Computed values

Q: What does spin-polarised G0W0@r2SCAN give for Fe2TiO5 (Cmcm) (start: r²SCAN)?
A: The energy of the lowest unoccupied d state above the CBM (G0W0 from r2SCAN) is 0.00 eV.